Calculated properties

r2SCAN+rVV10 run on amorphous SiO2 with 4.1 OH per nm², band of the rock of CH3 bonded to N (mixed with the rock of CH3 bonded to C; the lower in wavenumber of 2 such; 3 modes per cell) at the reacting site before the step O-H* + (O)2Hf(NEtMe)2* → (O)3Hf(NEtMe)* + HNEtMe (earlier: Hf(NEtMe)4 binds at O-H and loses NEtMe as HNEtMe, then the grafted group loses NEtMe as HNEtMe to another O-H), 1.5 nm² cell (remark: one small patch, and a learned potential made the glass) finished: portion of the band attributable to the stated motion = 51 %
rev-vdW-DF2 run on Ru(Me-amd)(CO)2 adsorbed on Ru(10-15) precovered with 23.6 B per nm², 1.69 nm² cell, Me-amd: N,N'-dimethylacetamidinate (remark: the search may have missed a lower arrangement of the layer) finished: net Bader charge of the adsorbate = -1.53 e, Δφ on adsorption = -0.70 eV, highest adsorbate normal-mode frequency (harmonic approximation) = 3036 cm^-1
r2SCAN+rVV10 run on glassy SnO2, reaction Sn-O + NH3 → Sn-NH2 + H-O of one molecule with one Sn-O bond, after reaction at one 2.05 Å bond chosen for a low-lying TS, a site with 5 O neighbors on the attacked Sn and 3 Sn on the leaving O, at 106° and 126° to the bond (remark: a learned potential made the glass; other bonds change too; the attacked bond doesn't fully break) finished: Sn···O separation of the attacked centre and the leaving atom = 2.37 Å, interatomic distance from the attacked Sn center to the N of the reacting molecule = 2.17 Å, interatomic distance between the reacting molecule's N and the migrating H = 2.25 Å, distance d(O–H) between the leaving and transferred atoms = 0.98 Å
r2SCAN on HSE06 geometries run on indium gallium zinc oxide (InGaZnO4) (P2/m, #10), vacancy-tungsten pair (VIn–WIn), Ga and Zn ordered in rows, charge -1, spin 1/2, on the In site with 6 O at a mean 2.19 Å and the In site with 6 O at a mean 2.19 Å, about C1 symmetry, nucleus: O with 1 W at 1.92 Å, 1 Ga at 1.96 Å and 1 In at 2.23 Å, 1.92 Å from the atom with the most spin (remark: sensitive to the k-mesh) finished: ¹⁷O NQCC = 2.69 MHz, Voronoi spin population of the atom = 0.052 electrons
r2SCAN-D4/SMD//B3LYP-D4 run on the aqueous cleavage of the Si-O bond of SiF3-OHf(OH)3 (a cluster model of a silicate of Hf) by HF2⁻, 3 further explicit waters, etchant at 1 mol/L, associative path (remark: this method missed its lab check; the change with temperature is unreliable; the metal has fewer neighbors than in many solids, so may react far more easily than its film; the metal may hold too few waters; forms with a further bridge, which can be much lower, were left out) finished: log10 of the pseudo-first-order Eyring rate constant per bond in s⁻¹ at 80 °C and 1 mol/L etchant = 5.1
a mean-field microkinetic model on rev-vdW-DF2 (worse than guessing on published processes) run on thermal ALD of ZrAl3 on Al-terminated D023-ZrAl3(110) from Zr(N(CH3)2)4, then Al(CH3)2Cl, then H2, doses: 10 Pa for 2 s then 100 Pa for 10 s then 100 Pa for 10 s, with 5 s purges (remark: this model missed its lab check; growth from the precursor alone may be false; the model has no sink for the precursor's carbon, so any that stays limits growth; saturation is unsure, as dense layers rebuild the surface; no growth of ZrAl3, with solid ZrC favoured; that may be false, as this functional puts deposition too far uphill; the precursor alone deposits more if its residues can form a compound) finished: net Al atom uptake per ALD cycle at 300 °C = -0.026 atoms/nm², net Zr atom uptake per ALD cycle at 300 °C = -0.0088 atoms/nm²
PBEsol on r2SCAN+rVV10 geometries run on perovskite BaTiO3 with 4 Nd for Ba and 4 Al for Ti in 8 formula units, one quasi-random cell, stress-free, space group Cc, pseudocubic axes a ≤ b ≤ c (remark: not checked against measurements) finished: a-axis Born effective charge averaged over the Ti atoms = 6.25 e, average Born effective charge of Ti along the b axis = 6.25 e, average Born effective charge of Ti along the c axis = 6.07 e, a-axis Born effective charge averaged over the Al atoms = 3.45 e, average Born effective charge of Al along the b axis = 3.45 e, average Born effective charge of Al along the c axis = 3.43 e
DFT-PBEsol run on β-Si3N4(0001) with 6.0 NH2/nm² and 6.0 NH/nm², band of the bend of NH bonded to two Si (one mode per cell) at the reacting site before the step N-HfCl3* + N2H4 → N-HfCl2(NHNH2)* + HCl (earlier: HfCl4 binds at N-H and loses Cl as HCl), cell area 1.5 nm² (remark: not checked against measurements) finished: IIR per cell (E ⊥ surface) = 5.4 km/mol
DFT-HSE06 run on Ga_Si near the Si3N4/Al0.25Ga0.75N heterointerface on the polar faces, 0.8 Å into the amorphous Si3N4 from interface 2, the N face, (000-1), of Al0.25Ga0.75N against Si3N4, at a site bonded to 4 N (remark: one site in one model; shallow levels aren't counted) finished: equilibrium charge state with EF = E_VBM of Al0.25Ga0.75N = 0.00 e, most stable defect charge when the Fermi energy is at the bottom of the Al0.25Ga0.75N conduction band = -1 e
harmonic transition-state theory on optB88-vdW//rev-vdW-DF2 run on reaction TaH(NH2)Cp2* → TaHCp2(NH)* + H* on N-terminated ε-TaN(10-11) (remark: the same calculation in rev-vdW-DF2 missed its lab check on barriers) finished: base-10 logarithm of the per-site reverse rate constant in s⁻¹ at 300 °C and unit coverages = -3.3
RPBE//rev-vdW-DF2 run on reaction MoHCp(CO)3* → MoH(CO)3* + (Cp)* on Mo(110) precovered with 11.4 O per nm², surface cell area 1.75 nm² (remark: a bond is so stretched that an adsorbate may be little more than its pieces; it may split as it lands; the layer has a lower arrangement that the search missed; the barrier may be far too high, as the path may not begin at the reactant's lowest pose; the layer rearranges into a higher form than its reference, and a lower one may exist; DFT didn't follow the whole path) finished: activation energy from the adsorbed reactant = 4.65 eV
PBEsol on rescaled r2SCAN geometries run on OsAl intermetallic (Pm-3m, #221), substrate-free layer, 3.03 nm thick, parallel to the (111) plane, 35 atomic layers, Al-terminated on both sides, T = 300 K, transport along [1-21] (remark: not checked against measurements) finished: ballistic conductance divided by width (Gb/W) = 33.9 G₀/nm, Sharvin conductance per unit cross section GSh/A = 0.868 ×10¹⁵ S/m², conductance per unit cross section relative to bulk in the ballistic limit = 0.629, relative conductivity σ/σ_bulk (constant-τ approximation, same τ for both) = 0.398
r2SCAN+rVV10 on rev-vdW-DF2 geometries run on bare wurtzite ZnO(10-10), ordered monolayer of the carboxylic acid C12H24O3 (R-COOH → RCOO* + H*, R = 11-hydroxyundecyl, H* on a surface anion), molecular coverage 4.47 nm⁻², 3 per periodic cell (remark: this kind of calculation missed its lab check; such changes were mostly too negative) finished: coating-induced work function change Δφ from the vacuum level shift under flat-band conditions = -0.83 eV
r2SCAN+rVV10 run on otherwise clean Si(001)-(2×1) with rebonded SB step edges, reaction CH3* + H* → CH4(g) (recombinative desorption) at two neighbouring rebonded atoms at a step's foot (Ge-CH3 and Ge-H), 4.73 nm² surface cell (remark: not checked against measurements; a structure isn't fully relaxed; other bonds change too; the steps were kept buckled, though a level form with spins is lower in some methods) finished: reaction energy with products at infinite separation = 1.13 eV, desorption energy of the gas-phase product = 0.02 eV
PBE0-D3(BJ) on r2SCAN+rVV10 geometries run on a-SiOCN containing 11 at.% H (Si40O40N18C10H14 cell), reaction Si-N + H2S → Si-SH + H-N of one molecule with one Si-N bond, attack on Si bonded to 3 O and 1 N at one representative 1.74 Å bond, leaving N bonded to 1 H and 2 Si, its other bonds at 107° and 139° to the attacked one (remark: barely checked against measurements; the glass is a bond-switching model; probably about 0.2 eV too low, to judge by coupled cluster on molecules; the attacked bond doesn't fully break) finished: energy of the activated complex relative to the free gas and the bare glass = 2.13 eV, reaction barrier measured from the molecule's most stable state beside the bond = 2.61 eV
DFT (LDA) run on bilayer of GaSe-type Ga2SSe (Se-Ga-Ga-S from the bottom) on GaS sliding from AbbA BccB to AbbA CaaC stacking, stacking listed bottom to top, anions in uppercase, layers strained to a common in-plane lattice constant (remark: not checked against measurements) finished: peak interlayer shear stress (out of AbbA CaaC stacking) = 315 MPa
PBEsol on r2SCAN+rVV10 geometries run on unsupported 6-cation-layer Hf0.5Zr0.5O2 (101) slab cleaved from the tetragonal P42/nmc phase, 3.6 × 3.6 × 5.2 Å indexing cell, Hf,Zr alternating planes, bare, 2 In_Hf with 1 V_O per 45 Å² cell, dopants in the sub-surface cation layer (remark: the same calculation in r2SCAN+rVV10 missed its lab check; the doped film is only metastable; the doped film is only metastable with the dopants in the middle; includes a rearrangement of a face with the dopants in the middle) finished: E_seg(In) vs. slab center, negative means segregation is favored = -0.417 eV per In
harmonic transition-state theory on rev-vdW-DF2 run on Si3H8* → SiH3SiH2SiH2* + H* on Co/Si-terminated CoSi(100) with 0.6 iPr-dad per nm², 1.56 nm² cell, iPr-dad: 1,4-diisopropyl-1,4-diazabutadiene (remark: this method missed its lab check on clean surfaces' barriers; an adsorbed state may be short-lived) finished: base-10 logarithm of the per-site reverse rate constant in s⁻¹ at 300 °C and unit coverages = 6.1
DD-RSH-CAM run on Ge4SeS3 (P-1), As on S's site, an ordered alloy, on the 2i site with 3 Ge neighbours at a mean 2.44 Å (remark: this charge state isn't settled) finished: nearest-neighbour As–Se distance, charge state +2 = 2.46 Å, As dopant offset from the lattice site at q = +2 = 0.76 Å
r2SCAN+rVV10 run on P21/c monoclinic phase of Hf0.5Zr0.5O2 with Ag dopants at 6.25% of cation sites and charge-neutralizing O vacancies at 4.69% of sites, fully relaxed Hf15Zr15Ag2O61 supercell, one special quasi-random structure finished: ECN of Ag = 3.5, average length of bonds to Ag = 2.263 Å, ECN of Hf = 6.5, average length of bonds to Hf = 2.118 Å, ECN of Zr = 6.4, average length of bonds to Zr = 2.130 Å
DD-PBE0 on HSE06 geometries run on θ-Al2O3 (C2/m, #12), hydrogen-nitrogen pair (H_i–N_O), charge +1, spin 1/2, on the O site with 3 Al at a mean 1.79 Å, about C1 symmetry, nucleus: H with 1 O at 1.07 Å, part of the defect, 3.15 Å from the atom with the most spin (remark: this charge is never the stable one) finished: ¹H Fermi contact coupling = 0.10 MHz, ¹H dipolar hyperfine coupling T (A∥ = a_iso + 2T) = 2.21 MHz, Voronoi spin population of the atom = 0.000 electrons
ωB97M-V/SMD//B3LYP-D4 run on the aqueous cleavage of the Si-O bond of Si(OSiH3)2(SiH3)-OSiH3 (a cluster model of silicon's native oxide) by H3PO4, 3 further explicit waters, etchant at 1 mol/L, associative path (remark: this method missed its lab check) finished: effective activation Gibbs energy at 25 °C (maximum rise above the lowest preceding minimum, reactants included) = 76.5 kJ/mol, log10 of the pseudo-first-order Eyring rate constant per bond in s⁻¹ at 25 °C and 1 mol/L etchant = -0.6, common logarithm of the per-bond second-order rate constant k2 in L mol⁻¹ s⁻¹ (Eyring theory, 25 °C, infinite dilution) = -0.6
ωB97X-D3(BJ) run on reaction of ReF6 with HI to form ReF5I and HF in the gas phase finished: ΔrS(298 K, 1 bar) = 1.5 J/(mol K), vibrational zero-point term in ΔrH = 8.2 kJ/mol
HSE06-D3(BJ)//r2SCAN+rVV10 run on bare hexagonal La2O3(0001), etch step *La + *OH + HBr(g) → *La-Br + H2O(g) (HBr turning OH into H2O; once the site has reacted with 1 HBr), 1.20 nm² cell (remark: not checked against measurements; other bonds change too) finished: reaction energy ΔE at the most favourable site found (isolated reactants to isolated products) = -0.97 eV
DFT-r2SCAN run on gallium zinc oxide (amorphous, 5 Ga per 1 Zn), O atom (bonded to 2 Ga and 1 Zn; 3.70 Å from the defect) at an O vacancy holding two H (charge +2; as one H on metal and a hydroxyl; the missing O was bonded to 3 Ga; nearest metals Ga at 1.6 Å, Ga at 2.6 Å, Ga at 3.0 Å, Ga at 3.3 Å and Ga at 3.3 Å) (remark: not checked against measurements; a learned potential made the glass; without the cell's charged background, about 0.2 eV higher per unit of positive charge; with the core hole its sign may differ) finished: O 1s XPS binding energy shift (initial-state approximation) referenced to the mean of all O sites in the defect-free film = 0.47 eV, ΔEB(O 1s, initial state) with respect to the same site in the defect-free cell = 0.20 eV
DFT-r2SCAN run on added chlorine atom in amorphous TaC, in one cell, at the most stable site, with nearby atoms Ta 2.44, Ta 2.56, Ta 2.64, C 2.69 Å away (remark: a most stable site has a host atom moved to another place, and a lower one may have been missed; a learned potential made the glass) finished: lowest of the three Cl vibrational frequencies with host atoms fixed = 154 cm^-1, median of the three chlorine vibration frequencies in the frozen-host approximation = 239 cm^-1, highest of the three Cl vibrational frequencies with host atoms fixed = 320 cm^-1
r2SCAN on HSE06 geometries run on monoclinic HfO2, strontium-niobium pair (SrHf–NbHf), charge -2, spin 1/2, about C1 symmetry, nucleus: Hf with 7 O at 2.04 to 2.25 Å, 3.55 Å from the atom with the most spin finished: Voronoi spin population of the atom = 0.002 electrons
r2SCAN+rVV10 on rescaled PBEsol geometries run on tungsten silicide (WSi2), [001]-oriented step edge on the (110) face, C11b structure, unreconstructed, one-layer-high step edge (remark: this method missed its lab check; not converged with the slab's thickness or the k-mesh; the unreconstructed terrace may be unstable against steps; sensitive to numerical error, as the lowest step costs so little) finished: ratio of this step's formation energy per unit length to that of the step along [1-10] = 365.73
DFT-PBEsol run on W (Im-3m, #229), hafnium replacing tungsten at the pure edge (1/2)⟨111⟩ dislocation, b = 1/2⟨111⟩, line direction ⟨112⟩, slip plane (110), defect spacing of 7.7 Å along the line finished: distance between Hf and its closest neighboring atom in the bulk = 2.77 Å, Löwdin charge of Hf in the bulk = -0.13 e
optB88-vdW//rev-vdW-DF2 run on reaction Ru(Me-amd)(CO)2* → Ru(Me-amd)(CO)* + CO* on Al/Ru-terminated RuAl(110), Me-amd: N,N'-dimethylacetamidinate (remark: this method puts whole depositions too far uphill) finished: reaction energy for separately adsorbed reactants and products = -0.08 eV
r2SCAN+rVV10 run on glassy GeS2, reaction Ge-S + H2 → Ge-H + H-S of one molecule with one Ge-S bond, at the activated complex for one 2.14 Å bond taken because it yields a low product, the attacked Ge being bonded to 3 S and the leaving S to 2 Ge at an angle of 104° to that bond (remark: a learned potential made the glass; the attacked bond doesn't fully break) finished: atoms-in-molecules (AIM) charge on the Ge undergoing attack = 1.38 e, Bader charge q(S) of the leaving atom = -0.64 e, net atomic charge of the molecule's attacking H from Bader analysis = -0.24 e, QTAIM charge of the transferred H atom = 0.23 e
DFT-HSE06 run on wurtzite AlN (P63mc), Si on Al's site next to Ti on Al's site, charge +1, spin 1/2, about C1 symmetry, nucleus: Al with 4 N at 1.87 to 1.95 Å, 3.17 Å from the atom with the most spin finished: Voronoi spin population of the atom = 0.007 electrons, s-orbital spin population in the atom's PAW sphere = 0.001 electrons, net p-electron spin within the atom's projector augmented-wave sphere = 0.002 electrons, d-orbital spin population in the atom's PAW sphere = 0.001 electrons